Simulation summary

r2SCAN+D3(BJ) run on Sr2Ir3AgGa4 (P-4m2), neutral interstitial oxygen atom, 30-atom cell finished: density of states within about 0.4 eV of the Fermi level = 0.414 states/eV per atom
LDA (VWN) run on hafnium ditelluride (HfTe2) (P-3m1), under -2.4% of biaxial strain in the (0001) plane finished: density of states within about 0.4 eV of the Fermi level = 0.328 states/eV per atom
hybrid DFT (HSE06) run on Y8SiSe3S4 (R-3m) finished: density of states within about 0.4 eV of the Fermi level = 0.309 states/eV per atom
r2SCAN+SOC run on BaZn2Ga6 (P4/mmm), germanium-on-gallium substitution (10-fold site), 1 in 24 finished: density of states within about 0.4 eV of the Fermi level = 0.320 states/eV per atom
vdW-DF run on Y3AgIn5 (P31m), neutral indium monovacancy (9-fold site), 27-atom cell finished: density of states within about 0.4 eV of the Fermi level = 0.488 states/eV per atom
rMS-RPBEl run on Fe7Co5PdNi (P4mm), ruthenium-on-cobalt substitution (site 3 of 5), 20% Ru finished: density of states within about 0.4 eV of the Fermi level = 0.753 states/eV per atom, spin polarisation near the Fermi level = -40.65 %, net spin moment of the cell = 27.4 μB, largest spin moment on one atom = 2.973 μB
DFT (r2SCAN) run on MnFe2PtNi12 (I4/mmm), neutral Pt-on-Fe antisite, 32-atom cell finished: density of states within about 0.4 eV of the Fermi level = 0.779 states/eV per atom, spin polarisation near the Fermi level = -60.06 %, net spin moment of the cell = 35.03 μB, largest spin moment on one atom = 3.766 μB
HISS run on YCu2Sb2S2O4 (I4/mmm), neutral Sb-on-Cu antisite, 44-atom cell finished: density of states within about 0.4 eV of the Fermi level = 0.153 states/eV per atom